Computed values

- SiH3N(CH3)2 adsorbed on Si-terminated tetragonal MoSi2(112) precovered with 5.6 I per nm², 1.24 nm² cell: r²SCAN+rVV10//rev-vdW-DF2 (remark: the same calculation in rev-vdW-DF2 missed its lab check on clean surfaces; the surface itself rearranges; the layer rearranges into a higher form than its reference, and a lower one may exist; the search may have missed a lower arrangement of the layer) ΔE_ads (negative for stable adsorption) -0.57 eV, weakening of adsorption relative to the clean surface (positive if weaker) 0.81 eV
- Al(C2H5)3 adsorbed on the Al/Ni-terminated (110) surface of NiAl precovered with 1.2 iPr-dad per nm², 1.64 nm² cell, iPr-dad: 1,4-diisopropyl-1,4-diazabutadiene: RPBE//rev-vdW-DF2 (remark: the same calculation in rev-vdW-DF2 missed its lab check on clean surfaces) ΔE_ads (negative for stable adsorption) 1.14 eV
- iPrOH adsorbed on Si(111), with one CH3 on each top Si atom, coverage 0.87 × 10¹⁴ cm⁻², molecular state: HSE06-D3//r²SCAN+rVV10 (remark: not checked against measurements) binding energy to the surface (negative if bound) -0.26 eV
- CH3OH on the methylcyclopentadienyl-modified Ru(0001) slab (initial MeCp surface density 1.9 per nm²), cell cross-section 1.59 nm^2: rev-vdW-DF2 (remark: this method missed its lab check on clean surfaces) ΔE_ads (negative for stable adsorption) -0.58 eV
- atomic Cl adsorbed on Ru/Si-terminated CsCl-type RuSi(110) precovered with 6.2 CO per nm², cell cross-section 0.97 nm^2: rev-vdW-DF2 (remark: this method missed its lab check on clean surfaces; the surface itself rearranges) ΔE_ads (negative for stable adsorption) -3.01 eV, weakening of adsorption relative to the clean surface (positive if weaker) 0.03 eV
- Ni(PF3)4 adsorbed on Ni/Si-terminated NiSi(111) precovered with 1.9 PF3 per nm², 1.54 nm² cell: r²SCAN+rVV10//rev-vdW-DF2 (remark: the same calculation in rev-vdW-DF2 missed its lab check on clean surfaces) ΔE_ads (negative for stable adsorption) -0.82 eV, weakening of adsorption relative to the clean surface (positive if weaker) -0.19 eV
- Al(dmap)I2 adsorbed on Al-terminated Ni2Al3(10-11), dmap: 1-dimethylamino-2-propoxide: rev-vdW-DF2 (remark: this method missed its lab check; some starts fell apart, so it may be short-lived) ΔE_ads (negative for stable adsorption) -2.09 eV, formation energy with respect to solid Al and gas-phase CH4, H2O, NH3, HI and H2 -1.30 eV
- HfCp(NMe2)3 adsorbed on fluorinated anatase TiO2(101), with 5.2 terminal F and 5.2 bridging F per nm², coverage 0.86 per nm², intact: rev-vdW-DF2//r²SCAN+rVV10 (remark: not checked against measurements; the gap nearly closes, so it's sensitive to the cell and method) binding energy to the surface (negative if bound) -1.47 eV
- CH3F adsorbed on Si-terminated Mo5Si3(110): rev-vdW-DF2 (remark: this method missed its lab check) ΔE_ads (negative for stable adsorption) -0.21 eV, formation energy referenced to gas-phase CH4, HF and H2 0.90 eV
- RuCp2 adsorbed on Pt(111), with a quarter layer of O in fcc hollows (2×2), coverage 0.94 × 10¹⁴ cm⁻², molecular state: r²SCAN+rVV10 (remark: not checked against measurements; the program warned about an electronic state; partly dissociated, with a bond stretched by over 18%; a bond of the surface opens) binding energy to the surface (negative if bound) -1.67 eV
- Al(Me-amd)(CH3)2 adsorbed on Al/Ru-terminated RuAl(110), Me-amd: N,N'-dimethylacetamidinate: rev-vdW-DF2 (remark: this method missed its lab check; some starts fell apart, so it may be short-lived) ΔE_ads (negative for stable adsorption) -2.09 eV, formation energy taking Al(s), CH4(g), NH3(g) and H2(g) as the reference states 2.50 eV
- SiH2Cl2/IrO2(110) adsorption system with a bare substrate, coverage 0.83 × 10¹⁴ cm⁻², molecular state: r²SCAN+rVV10 (remark: this method missed its lab check; the thin slab distorts; at best metastable, as a reacted form is lower in r2SCAN+rVV10) binding energy to the surface (negative if bound) -2.05 eV
- O2 adsorbed on GaN(10-10), with one OH on each top Ga and one H on each top N, coverage 1.01 per nm², intact: rev-vdW-DF2//r²SCAN+rVV10 (remark: not checked against measurements) binding energy to the surface (negative if bound) -0.12 eV
- AlEt3 adsorbed on bare β-Si3N4(0001), coverage 0.67 per nm², intact: ωB97M-V//r²SCAN+rVV10 (remark: not checked against measurements; counts from the monomer, though the vapour can be largely dimers; the surface is metastable, as it has a lower form; at best metastable, as a reacted form is lower in r2SCAN+rVV10) binding energy to the surface (negative if bound) -4.32 eV
- Si3H8 adsorbed on Si-terminated IrSi(011) (axes b < a < c) precovered with 8.9 Cl per nm², cell cross-section 1.57 nm^2: RPBE//rev-vdW-DF2 (remark: the same calculation in rev-vdW-DF2 missed its lab check on clean surfaces) ΔE_ads (negative for stable adsorption) 0.25 eV
- O3 adsorbed on Ir(111) precovered with 1.9 (EtCp) per nm², 1.61 nm² cell: RPBE//rev-vdW-DF2 (remark: the same calculation in rev-vdW-DF2 missed its lab check on clean surfaces; includes a transfer of charge that depends on the cell, and is probably overstated; an adsorbed state may be short-lived; only a state on top of the layer, and a chemisorbed one may have been missed; it may split as it lands) ΔE_ads (negative for stable adsorption) -0.43 eV
- SiH2I2 adsorbed on Si-terminated C54-TiSi2(111) precovered with 3.9 (Cp) per nm², cell cross-section 1.82 nm^2: RPBE//rev-vdW-DF2 (remark: the same calculation in rev-vdW-DF2 missed its lab check on clean surfaces; an adsorbed state may be short-lived; it may split as it lands; the layer has a lower arrangement that the search missed) ΔE_ads (negative for stable adsorption) 0.27 eV
- ethanethiol adsorbed on clean Au(111), coverage 0.86 × 10¹⁴ cm⁻², molecular state: r²SCAN+rVV10 (remark: this method missed its lab check; the real surface's reconstruction is left out) binding energy to the surface (negative if bound) -0.90 eV
- atomic I on Si-terminated Mo3Si(110) with 6.7 I per nm² preadsorbed, cell cross-section 1.35 nm^2: optB88-vdW//rev-vdW-DF2 (remark: the same calculation in rev-vdW-DF2 missed its lab check on clean surfaces) ΔE_ads (negative for stable adsorption) -1.54 eV, weakening of adsorption relative to the clean surface (positive if weaker) 1.01 eV
- HCN on Al/Co-terminated CoAl(110) with 2.2 preadsorbed I atoms/nm², cell cross-section 0.91 nm^2: optB88-vdW//rev-vdW-DF2 (remark: the same calculation in rev-vdW-DF2 missed its lab check on clean surfaces) ΔE_ads (negative for stable adsorption) -2.23 eV, weakening of adsorption relative to the clean surface (positive if weaker) -0.06 eV
- SiH3 adsorbed on bare monoclinic HfO2(-111), coverage 0.76 per nm², intact: ωB97M-V//r²SCAN+rVV10 (remark: not checked against measurements) binding energy to the surface (negative if bound) -1.60 eV
- Pt(CH2CHCH2)2 adsorbed on Si-terminated PtSi(011) (axes b < a < c) precovered with 2.5 H per nm², cell cross-section 1.58 nm^2: optB88-vdW//rev-vdW-DF2 (remark: the same calculation in rev-vdW-DF2 missed its lab check on clean surfaces) ΔE_ads (negative for stable adsorption) -3.80 eV, weakening of adsorption relative to the clean surface (positive if weaker) 0.14 eV
- W(CH3)6 on Si-terminated tetragonal WSi2(112) with 4.8 preadsorbed I atoms per nm², cell cross-section 1.24 nm^2: RPBE//rev-vdW-DF2 (remark: the same calculation in rev-vdW-DF2 missed its lab check on clean surfaces) ΔE_ads (negative for stable adsorption) 0.18 eV, weakening of adsorption relative to the clean surface (positive if weaker) -0.20 eV
- atomic F adsorbed on Al/Cu-terminated η2-CuAl(001) (axes b < c < a): rev-vdW-DF2 (remark: this method missed its lab check) ΔE_ads (negative for stable adsorption) -5.81 eV, reaction energy of formation from gaseous HF and gaseous H2 -1.92 eV